First-principles data

α-cristobalite SiO2(101) with 4.9 single silanols per nm², band of the antisymmetric Hf-Cl stretch of Cl bonded to Hf (one mode per cell) at the reacting site before the step O-HfCl3* + iPrOH → O-HfCl2(OiPr)* + HCl (earlier: HfCl4 binds at O-H and loses Cl as HCl), 1.6 nm² cell by r²SCAN+rVV10 (remark: not checked against measurements; less sure, as it couples to atoms that were held) → absolute IR intensity A per cell (E-field perpendicular to the surface) 5.1 km/mol